We ran HSEsol on BaAgScTe3 in Cmcm and found that its atomic volume is 29.6 Å3/atom.
We ran r²SCAN on Bi2Si2O7 in P21/c and found that its theoretical bandgap energy is 3.19 eV.